an O vacancy with added H near the interface of amorphous SiO2 on amorphous InGaZnO4, 2.2 Å into the amorphous InGaZnO4 from interface 2
functional: r²SCAN
remark: one site in one model; shallow levels aren't counted; the passivant doesn't stay bonded at the defect; includes a wider rearrangement of the stack
Fermi-level-independent charge state in the band gap of amorphous InGaZnO4: 3 e